Simulation summary

crystal, symmetry, case, functional, remark, specific surface energy [J/m2], lab value
CoNiCu3Al5 intermetallic, P4mm, "(110) surface, d_slab = 4.1 Å", r2SCAN+rVV10, -, 1.68, -
Hf2Zr3C5, C2/m, "(100) surface, 14.2 Å film", SevenNet-0 (machine-learned potential), -, 3.46, -
Ba3LaO4, I4/mmm, "(100) surface, 5.4 Å film", SevenNet-l3i5 (machine-learned potential), -, 0.01, -
scandium indium nitride (Sc3InN4), I4/mmm, "(100) surface, d_slab = 4.5 Å", DFT (LDA), doubtful: it includes the strain energy of another functional's geometry, 1.32, -
AgPSe, Pnma, "(100) surface, 6.1 Å film", r2SCAN+SOC, -, 0.20, -
TaNbCo intermetallic, Fmmm, "(110) surface, d_slab = 8.5 Å", DFT-PBEsol, -, 2.97, -
MgCd4Te5, R3m, "(11-20) surface, 9.2 Å film", MACE-MPA-0+D3(BJ) (machine-learned potential), -, 0.35, -
Ta4CoAl intermetallic, P4/mcc, "(101) surface, d_slab = 7.8 Å", hybrid DFT (HSE06), doubtful: it includes the strain energy of another functional's geometry, 2.84, -
Zr3Au2Zn4, C2/m, "(001) surface, 21.0 Å film", BEEF-vdW, doubtful: it includes the strain energy of another functional's geometry, 1.31, -
potassium zinc phosphide (KZnP), P-6m2, "(11-20) surface, d_slab = 12.1 Å", DFT (r2SCAN), -, 0.58, -
Fe2Co2Ni intermetallic, I4mm, "(100) surface, d_slab = 6.1 Å", CHGNet 0.3.0 (machine-learned potential), -, 1.67, -
MgPbSe2, R3m, "(11-20) surface, 8.0 Å film", MACE-MPA-0 (machine-learned potential), -, 0.27, -
strontium copper silicide (Sr2CuSi), R3m, "(11-20) surface, d_slab = 10.4 Å", DFT-PBEsol, -, 0.74, -
MAX-phase Ti2AlN(10-10) slab, -, d_slab = 7.7 Å, DFT (r2SCAN), -, 2.71, -
Pd5Cu4, I4/mmm, "(101) surface, 13.4 Å film", hybrid DFT (HSE06), doubtful: it includes the strain energy of another functional's geometry, 1.52, -
hexagonal close-packed Sn(0001) slab, -, d_slab = 10.6 Å, hybrid DFT (HSE06), doubtful: it includes the strain energy of another functional's geometry, 0.35, Sn (phase not stated): mean surface energy = 0.68 J/m² (at melting point)